{"compound": "Zn2Hg4CdBeTe8", "space_group": "Cm, #8", "method": "DFT (r2SCAN)", "formation energy from the elements [eV per atom]": -0.32}
{"compound": "MoY2Ca3O9", "space_group": "P-3m1, #164", "method": "DFT (LDA)", "remark": "doubtful: it includes the strain energy of another functional's geometry", "formation energy from the elements [eV per atom]": -3.20}
{"compound": "MgHg2Be2Te5", "space_group": "I-4m2", "method": "hybrid DFT (HSE06)", "formation energy from the elements [eV per atom]": -0.45}
{"compound": "AlGa2P3", "space_group": "Cm, #8", "system": "Cm ordering, 44% unlike pairs", "method": "PET-OMat-S (machine-learned potential)", "formation energy from the elements [eV per atom]": -0.48}